LaPdCu2 in Cmcm | r2SCAN+rVV10 | density: 8.52 g cm⁻³ | E_coh: 4.61 eV/atom | DOS at EF: 0.405 per eV per atom
AgCdTeI in P3m1 | r2SCAN+rVV10 | density: 5.67 g cm⁻³ | decomposition energy (negative if stable): 50 meV per atom | E_coh: 2.49 eV/atom
La4CuP4O in C2/m | r2SCAN+rVV10 | density: 5.39 g cm⁻³ | decomposition energy (negative if stable): 66 meV per atom | E_coh: 5.65 eV/atom
Bi2Ni2S5 in C2/m | r2SCAN+rVV10 | density: 6.39 g cm⁻³ | decomposition energy (negative if stable): 59 meV per atom | E_coh: 3.78 eV/atom
AlNbO3 in C2/m | r2SCAN | density: 5.39 g cm⁻³ | decomposition energy (negative if stable): 89 meV per atom | E_coh: 6.57 eV/atom
Mg3OsO6 in Ia-3 | r2SCAN | density: 5.60 g cm⁻³ | E_coh: 5.23 eV/atom | DOS at EF: 0.228 per eV per atom
HfTa2O7 in Pnma | r2SCAN+rVV10 | density: 8.92 g cm⁻³ | decomposition energy (negative if stable): 22 meV per atom | E_coh: 7.66 eV/atom
Au3IrOF4 in P-1 | r2SCAN+rVV10 | density: 11.12 g cm⁻³ | decomposition energy (negative if stable): 38 meV per atom | E_coh: 3.77 eV/atom | DOS at EF: 0.27 per eV per atom
RbLiSe in P4/nmm | r2SCAN | density: 3.56 g cm⁻³ | decomposition energy (negative if stable): -39 meV per atom | E_coh: 3.00 eV/atom
Bi2SiO5 in Cmc21 | r2SCAN | density: 7.82 g cm⁻³ | decomposition energy (negative if stable): 11 meV per atom | E_coh: 4.91 eV/atom
Rb3K11(Se3)(PO4)4 in P1 | r2SCAN | density: 3.11 g cm⁻³ | decomposition energy (negative if stable): 24 meV per atom | E_coh: 4.28 eV/atom
C5H4 in I-42m | r2SCAN+rVV10 | density: 1.95 g cm⁻³ | decomposition energy (negative if stable): 72 meV per atom | E_coh: 5.39 eV/atom
V3P in P42/n, NM calculation | r2SCAN | density: 5.99 g cm⁻³ | E_coh: 5.09 eV/atom | DOS at EF: 0.644 per eV per atom
ScTa3 in Fm-3m | r2SCAN | density: 12.91 g cm⁻³ | decomposition energy (negative if stable): 236 meV per atom | E_coh: 6.75 eV/atom | DOS at EF: 1.38 per eV per atom
CuGa2Si2N5 in Pbcn | r2SCAN | density: 5.00 g cm⁻³ | decomposition energy (negative if stable): 116 meV per atom | E_coh: 5.03 eV/atom
PmBr3 in R-3 | r2SCAN+rVV10 | density: 4.36 g cm⁻³ [expt.: PmBr3 (PuBr3 type, Cmcm): density = 5.38 g/cm³]
NaYAu2As2 in Pnnm | r2SCAN+rVV10 | density: 8.59 g cm⁻³ | decomposition energy (negative if stable): 60 meV per atom | E_coh: 3.97 eV/atom | DOS at EF: 0.06 per eV per atom
NiFeHTeO6 in Pc | r2SCAN+U | density: 5.66 g cm⁻³ | decomposition energy (negative if stable): 25 meV per atom
YMn4Sn in F-43m | r2SCAN | density: 6.48 g cm⁻³ | decomposition energy (negative if stable): 175 meV per atom | E_coh: 3.49 eV/atom | DOS at EF: 0.68 per eV per atom
BiPtTiO6 in P21/c | r2SCAN+rVV10 | density: 8.56 g cm⁻³ | decomposition energy (negative if stable): 88 meV per atom | E_coh: 5.12 eV/atom | DOS at EF: 0.37 per eV per atom
Ti2VSiP5 in C2/m | r2SCAN+rVV10 | density: 4.00 g cm⁻³ | decomposition energy (negative if stable): 246 meV per atom | E_coh: 4.76 eV/atom | DOS at EF: 0.45 per eV per atom
L12 ScAl3 | PBEsol | density: 3.10 g cm⁻³ | decomposition energy (negative if stable): -100 meV per atom | DOS at EF: 0.32 per eV per atom [expt.: density = 3.032 g/cm³ (X-ray density)]
Ge2SiP4 in Pnma | r2SCAN+rVV10 | density: 3.33 g cm⁻³ | decomposition energy (negative if stable): 23 meV per atom | E_coh: 3.94 eV/atom
CaScCF in P63mc | r2SCAN | density: 2.99 g cm⁻³ | decomposition energy (negative if stable): 111 meV per atom | E_coh: 5.44 eV/atom